Simulation summary

ScSb3Se3Te3, sheet by rVV10 -> E_vac − E_CBM 4.56 eV
AlSc₂As₃ (Immm) by GGA-PBE -> density of states N(E) averaged over approximately EF ± 0.2 eV 0.178 states/eV per atom
ScSbS₃, 2D sheet by GGA-PBEsol -> ionization potential 6.05 eV
NbYSe₄ (P-6m2), constrained to the ScNbSe₄ lattice by TPSS -> density of states N(E) averaged over approximately EF ± 0.2 eV 0.997 states/eV per atom